Calculated properties

With r²SCAN on r²SCAN+rVV10 geometries, we obtain for a free-standing HfO2 slab (parent phase: monoclinic P21/c, orientation: (011), cation layers: 8) (double-sided H2O adsorption, 1 per side per 37 Å² cell) (remark: not checked against measurements; sensitive to the arrangement of H) a magnitude of the difference between its faces' vacuum levels of 0.00 eV.
With PBEsol on r²SCAN+rVV10 geometries, we obtain for a free-standing ZrO2 slab (parent phase: monoclinic P21/c, orientation: (100), cation layers: 6) (double-sided H2O adsorption, 2 per side per 28 Å² cell) (remark: not checked against measurements; sensitive to the arrangement of H) a magnitude of the difference between its faces' vacuum levels of 0.00 eV.